AcPdRuO6 [P-31c] | DFT (r2SCAN) | average QTAIM charge of Pd: 1.52 e | average QTAIM charge of Ac: 2.42 e | average QTAIM charge of Ru: 2.13 e | average QTAIM charge of O: -1.01 e
Na2Cu2ThS4 [C2/m] | DFT (r2SCAN) | average QTAIM charge of Na: 0.88 e | average QTAIM charge of Cu: 0.42 e | average QTAIM charge of Th: 2.27 e | average QTAIM charge of S: -1.22 e
Y4SiS3 [I4/mmm] | DFT (r2SCAN) | average QTAIM charge of Y: 1.75 e | average QTAIM charge of Si: -2.15 e | average QTAIM charge of S: -1.62 e
RbInH4 [I41/a] | DFT (r2SCAN) | average QTAIM charge of Rb: 0.84 e | average QTAIM charge of In: 1.03 e | average QTAIM charge of H: -0.47 e